{"formula": "(01-18) GaSn2Bi surface", "sg": "R3m", "xc": "r²SCAN", "surface energy [J m⁻²]": 0.6}